DFT results

Within r²SCAN, orthorhombic Au8PdY2 (#71) is found to have a Fermi-level DOS including spin-orbit effects of 0.39 per eV per atom.

Within r²SCAN, trigonal AmCu3S3 (#162) is found to have a Fermi-level DOS including spin-orbit effects of 0.56 per eV per atom.

Pd4GaSn (Pnma) was studied in r²SCAN, where its Fermi-level DOS including spin-orbit effects equals 0.33 per eV per atom.

cubic SnAgPdRh (#216) was studied in r²SCAN, where its Fermi-level DOS including spin-orbit effects equals 0.57 per eV per atom.